First-principles data

compound & symmetry & functional & calculated band gap [eV] \\
\hline
intermetallic Ni₂AgIn₂ & P3m1, No. 156 & r²SCAN & 0.00 \\